compound; space group; case; functional; remark; result
ZrO₂ with the monoclinic P21/c structure, Eu acceptors on 12.5% of the cation sublattice, O-site vacancies (3.12%) providing charge compensation; -; cell and ions relaxed to zero stress, single Zr₂₈Eu₄O₆₂ SQS cell; r²SCAN+rVV10; -; "density 5.999 g/cc; effective phonon frequency of the polar modes 333 cm^-1"
PtAl₂; Fm3̄m, #225; Al lattice sites left vacant at random, concentration 9% on the aluminum sublattice, 5.8 per 100 sites overall; PBEsol; "the lattice partly rebuilt itself on relaxing; a cell changed shape, which a film might not allow"; "density 8.40 g/cc; volume dilatation referred to a perfect lattice of as many sites (uncertain by no less than 0.5 percentage points) -5.7 %"
CoSi₂; Fm3̄m, #225; C atoms randomly occupying interstitial sites, 2.9 per 100 lattice sites, initial site selected by a machine-learning potential; PBEsol; "the interstitials may not be on their most stable site; not fully relaxed"; "density 5.06 g/cc; volume dilatation referred to a perfect lattice of as many sites (uncertain by no less than 0.5 percentage points) 1.5 %"